Crystal  Symmetry  Method  Theoretical energy gap [eV]
KGeH3  P21/m  DFT-HSE06  3.1
CuAuF4  P-1  DFT-HSE06  2.7
LaAu2Sn  Fm-3m  DFT-r2SCAN  0.0
UOI3  C2/m  DFT-HSE06  1.4
CoPd6Cu  Fm-3m  DFT-HSE06  0.0
Na3Mn2ZrSe6  C2/m  DFT-HSE06  0.0
Na2Li3AuO4  C2/m  DFT-HSE06  3.8
Rb2Ni3Se4  Fddd  DFT-HSE06  1.8
Na2CoPdO4  P2/m  DFT-HSE06  1.6
C13H10FNO4S  Pc  DFT-HSE06  3.7
LuTeBr  Pmmn  DFT-HSE06  1.9
C11H9BrN2O2  P-1  DFT-HSE06  3.9
LaTe2  Pma2  DFT-HSE06  0.0
SrLuIO6  P-31c  DFT-HSE06  4.5
LiBi2Cl7  P-1  DFT-HSE06  4.1
TlMnCrI6  P312  DFT-HSE06  1.2